* monoclinic NbZrS₂Te₂ (P2/m, #10), 2D sheet, 2 monolayers: optB88-vdW work function 5.0 eV
* orthorhombic Sc₃CoC₄ (Immm, #71), (010)-oriented surface, 6.4 Å thick: DFT (PBEsol) work function 4.1 eV
* γ-TiCu (P4/nmm, #129), (001)-oriented surface, 17.8 Å thick: DFT (PBE) work function 4.1 eV
* HfSeTe, sulfur dopant on a selenium site in a sheet, substitution level 1/12: BLYP (remark: doubtful) work function 4.4 eV
* tetragonal WGeSi (I4mm, #107), (100)-oriented surface, 8.2 Å thick: optB86b-vdW work function 5.0 eV
* γ-molybdenum monocarbide (P6̄m2, #187), (112̄0)-oriented surface, 5.8 Å thick: DFT (PBE) work function 4.2 eV [experiment: MoC (phase not stated): work function = 3.8 eV]
* SnSeTe, 2D sheet: DFT (PBE) (remark: doubtful) work function 5.0 eV
* HfSi, (100) film, about 14 Å thick, with Ti for the outermost Hf: DFT (PBE) work function 3.1 eV
* tetragonal LaPd₂Ge₂ (I4/mmm, #139), (100)-oriented surface, 8.7 Å thick: r2SCAN meta-GGA work function 4.0 eV
* CoPtGeSi (Pmn21), (100) surface, 3.5 Å film: DFT (PBE) work function 4.7 eV
* Fe2CoNiB2 (Fmm2), (110) surface, 3.6 Å film: DFT (PBE) work function 4.4 eV
* iridium oxide, thin film exposing the (001) face, ~10 Å thick, outermost Ir replaced by Sn: DFT (PBEsol) work function 4.8 eV